Compound; Space group; Theory; Result
SiS2; P2_1/c; r²SCAN+D3(BJ); mean distance from Si to its 4 nearest neighbours 2.133 Å
Ge2SnSiC6; Cm; r²SCAN; "mean distance from Si to its 4 nearest neighbours 1.875 Å; mean distance from Sn to its 4 nearest neighbours 2.171 Å"
NiCu2SiO5; C2/m; r²SCAN; mean distance from Si to its 4 nearest neighbours 1.640 Å